DFT results

When one H2 molecule in vitreous SiO2 (at the minimum-energy site of one simulation cell, centre 3.22 Å from the closest atom of the guest-free glass, closest contact H···O = 2.97 Å) is calculated with rev-vdW-DF2 on r²SCAN+rVV10 geometries (remark: not checked against measurements; a learned potential made the glass), the incorporation energy relative to the isolated gas species (negative if bound) is -0.14 eV. When the point defect Ge_Ta in cubic tantalum(IV) carbide (Fm-3m) is calculated with PBEsol on r²SCAN geometries (remark: not checked against measurements), the defect formation energy of dissolved Ge, chemical potentials fixed by bulk Ge and bulk Ta is 4.55 eV. We ran optB86b-vdW on r²SCAN geometries on Al on N's site in Nb2N (P-31m) (the lowest of the inequivalent sites) (remark: not checked against measurements) and found that its solution energy of Al relative to bulk Al and N2 is 6.71 eV. We ran PBEsol on rescaled r²SCAN geometries on C bound to the Zr vacancy in cubic zirconium(III) nitride (Fm-3m) (C next to 1 N, host N displaced off the lattice sites, including the vacancy's formation, C taken from CH4 with release of H2, removed Zr referred to the pure element) (remark: not checked against measurements) and found that its solution energy E_sol excluding zero-point energy is 7.85 eV and its energy of dissolution (r2SCAN ZPVE included) is 7.35 eV. We ran PBEsol on r²SCAN geometries on an extra Cu atom in amorphous Si2N2O (charge -1, Fermi level at mid-gap, mean over cells' lowest sites) (remark: not checked against measurements; a learned potential made the glass; the guest binds to a flaw of the glass in some cells) and found that its incorporation energy with respect to bulk Cu is 1.84 eV and its solution energy referenced to the isolated Cu atom is -2.23 eV. When Ru on Si's site in WSi2 (I4/mmm) (rich limits set by the pure elements or spontaneous vacancies, ignoring other compounds) is calculated with PBEsol on r²SCAN geometries (remark: not checked against measurements; may not be converged with the cell's size), the heat of solution of bulk ruthenium at the W-rich limit is 2.57 eV and the heat of solution of bulk ruthenium at the Si-rich limit is 3.24 eV. We ran PBEsol on r²SCAN geometries on interstitially incorporated Y in amorphous InGaZnO4 (charge state +3, E_F at midgap, averaged over the lowest-energy site of each cell) (remark: not checked against measurements; a learned potential made the glass) and found that its incorporation energy with respect to bulk Y is -8.27 eV and its solution energy referenced to the isolated Y atom is -12.88 eV. When Ni_i in a-SiN:H ([H] = 20 at.%) (charge state +3, E_F at midgap, averaged over the lowest-energy site of each cell) is calculated with r2SCAN meta-GGA (remark: not checked against measurements; the glass is a bond-switching model; charge or spin leaves the guest in some cells; the guest binds to a flaw of the glass in some cells), the incorporation energy with respect to bulk Ni is 5.90 eV and the solution energy referenced to the isolated Ni atom is 1.31 eV. We ran PBEsol on r²SCAN geometries on an extra ruthenium atom in a borosilicate glass with four B to 15 Si atoms (charge state 0, averaged over the lowest-energy site in each cell) (remark: not checked against measurements; the glass is a bond-switching model) and found that its incorporation energy with respect to bulk Ru is 5.80 eV and its solution energy referenced to the isolated Ru atom is -1.96 eV. We ran PBEsol on r²SCAN geometries on an extra Cu atom in borophosphosilicate glass with three B and two P to 14 Si (charge +2, Fermi level at mid-gap, mean over cells' lowest sites) (remark: not checked against measurements; the glass is a bond-switching model) and found that its incorporation energy with respect to bulk Cu is 4.21 eV and its solution energy referenced to the isolated Cu atom is 0.14 eV. When O trapped at a vacancy of Ti in TiSi2 (Fddd) (O next to 2 Si, including the vacancy's formation, O taken from O2 gas, removed Ti referred to the pure element) is calculated with r2SCAN meta-GGA (remark: not checked against measurements), the solution energy E_sol excluding zero-point energy is 1.51 eV and the solution energy E_sol including zero-point energy is 1.53 eV. When H bound to the Al vacancy in cubic OsAl (Pm-3m) (H with 1 Os and 3 Al neighbors, one Os having left its site to become an antisite on the Al sublattice, including vacancy formation, H and Al chemical potentials from gaseous H2 and pure Al) is calculated with r2SCAN meta-GGA (remark: not checked against measurements), the solution energy E_sol excluding zero-point energy is 2.91 eV and the solution energy E_sol including zero-point energy is 2.98 eV. When one triplet O2 molecule in hydrogenated amorphous silicon carbide (SiC:H) with 42% H (modelled as Si40C44H60) (at one cell's lowest site, centred 2.45 Å from the nearest atom of the undisturbed glass, closest contact O to H 2.41 Å) is calculated with r²SCAN+rVV10 (remark: not checked against measurements; the glass is a bond-switching model; the search can miss sites where the gas takes an electron or reacts), the incorporation energy relative to the isolated gas species (negative if bound) is -0.26 eV and the ZPE correction to the solution energy is 0.02 eV. When one HF molecule in amorphous SiOCN (hydrogen content 11 at.%, cell composition Si40O40N18C10H14) (at the minimum-energy site of one simulation cell, centre 2.18 Å from the closest atom of the guest-free glass, closest contact H···O = 1.50 Å) is calculated with rev-vdW-DF2 on r²SCAN+rVV10 geometries (remark: not checked against measurements; the glass is a bond-switching model; for the intact gas, which may also react with the glass), the incorporation energy relative to the isolated gas species (negative if bound) is -0.72 eV. When one N2 molecule in organosilicate glass (SiCOH) with CH3/Si = 1/3 (Si30C10O55H30 model) (at the minimum-energy site of one simulation cell, centre 3.42 Å from the closest atom of the guest-free glass, closest contact N···H = 3.15 Å) is calculated with r²SCAN on r²SCAN+rVV10 geometries (remark: not checked against measurements; the glass is a bond-switching model), the incorporation energy relative to the isolated gas species (negative if bound) is -0.09 eV. We ran PBEsol on r²SCAN geometries on Zr on Ti's site in TiAl3 (I4/mmm) (rich limits set by the pure elements or spontaneous vacancies, ignoring other compounds) (remark: not checked against measurements) and found that its heat of solution of bulk zirconium at the Ti-rich limit is -0.12 eV and its heat of solution of bulk zirconium at the Al-rich limit is -1.74 eV. We ran r2SCAN meta-GGA on interstitial Ru in Nb (Im-3m) (remark: not checked against measurements) and found that its E_sol(Ru) vs. bulk Ru is 2.27 eV. We ran rev-vdW-DF2 on r²SCAN+rVV10 geometries on one NH3 molecule in vitreous Si4O5N2 (at the minimum-energy site of one simulation cell, centre 2.41 Å from the closest atom of the guest-free glass, closest contact H···O = 1.53 Å) (remark: not checked against measurements; a learned potential made the glass; bonds of the glass change) and found that its incorporation energy relative to the isolated gas species (negative if bound) is -1.11 eV. We ran r²SCAN+rVV10 on r²SCAN geometries on interstitially incorporated Rh in amorphous HfSiO4 (charge state -1, E_F at midgap, averaged over the lowest-energy site of each cell) (remark: not checked against measurements; a learned potential made the glass) and found that its incorporation energy with respect to bulk Rh is 3.04 eV and its solution energy referenced to the isolated Rh atom is -2.75 eV. We ran r2SCAN meta-GGA on interstitially incorporated Ir in amorphous W4N (relaxation started from the biggest holes in the network, averaged over sites) (remark: not checked against measurements; a learned potential made the glass) and found that its incorporation energy with respect to bulk Ir is 0.07 eV. We ran HSE06 on r²SCAN geometries on interstitially incorporated Mg in amorphous SiO2 (charge state +2, E_F at midgap, averaged over the lowest-energy site of each cell) (remark: not checked against measurements; a learned potential made the glass) and found that its solution energy referenced to the isolated Mg atom is -1.99 eV. When one H2O molecule in vitreous TiO2 (at the minimum-energy site of one simulation cell, centre 2.39 Å from the closest atom of the guest-free glass, closest contact H···O = 1.56 Å) is calculated with r²SCAN on r²SCAN+rVV10 geometries (remark: not checked against measurements; a learned potential made the glass; for the intact gas, which may also react with the glass), the incorporation energy relative to the isolated gas species (negative if bound) is -0.51 eV. When one triplet O2 molecule in organosilicate glass (SiCOH) with CH2 as a quarter of its bridges (modelled as Si32C16O48H32) (at one cell's lowest site, centred 3.05 Å from the nearest atom of the undisturbed glass, closest contact O to H 2.65 Å) is calculated with r²SCAN on r²SCAN+rVV10 geometries (remark: not checked against measurements; the glass is a bond-switching model; the search can miss sites where the gas takes an electron or reacts), the incorporation energy relative to the isolated gas species (negative if bound) is -0.09 eV. We ran rev-vdW-DF2 on r²SCAN+rVV10 geometries on one H2O molecule in organosilicate glass (SiCOH) in porous form (methyl:Si = 2:3, cell formula Si27C18O45H54) (at the minimum-energy site of one simulation cell, centre 2.37 Å from the closest atom of the guest-free glass, closest contact H···O = 2.02 Å) (remark: not checked against measurements; the glass is a bond-switching model) and found that its incorporation energy relative to the isolated gas species (negative if bound) is -0.45 eV.